Calculated properties

With optB88-vdW, we obtain for ZnCd3RbPAs2 (space group Pmm2) a lowest zone-centre optic mode frequency (negative when imaginary) of -99.95 cm⁻¹.
Calculations on CaYIr2Rh2 intermetallic (space group Imm2) with PBEsol yield an atomic volume of 17.3 A^3/atom.
Calculations on Hf2ZrZn3Al6 (space group C2/m) with HSE06 yield a bulk modulus B_0 of 111 GPa.
Calculations on SrPbFeBiO6 (space group F-43m) (on the lattice of SrPbFeNbO6) with PBEsol+U yield a maximum local spin moment of 4.369 Bohr magnetons.
Calculations on Au2AgZn intermetallic (space group P4/mmm) (at 3 GPa) with r2SCAN yield a lowest zone-centre optic mode frequency (negative when imaginary) of 65.74 cm⁻¹.
Calculations on Be4Hg2S3Se3 (space group P3m1) with SOGGA yield a bulk modulus B_0 of 73 GPa.
With PET-OMAD-S (machine-learned potential), we obtain for Mg2Si (space group Fm-3m) (-1.5% biaxial strain in the (110) plane) a lowest zone-centre optic mode frequency (negative when imaginary) of 258.4 cm⁻¹.
With HSE06, we obtain for Li6AgAuO2 (space group P-6m2) a density of 4.032 g/cm3, a mean NN distance of 2.075 Å, a unit-cell edge length a of 5.848 Å, a c of 5.264 Å and an average distance from the Li site to its 2 nearest neighbors of 1.857 Å.